Within MS2, MgTiIrTl in F-43m is found to have a calculated electronic band gap of 0.7 eV.

tetragonal K2HgSnSe4 in I-42m (+1.5% equibiaxial strain in (001)) was studied in r²SCANh, where its calculated electronic band gap equals 2.5 eV. Experiment gives unstrained K2HgSnSe4 (tetragonal) a band gap of 2.01 eV.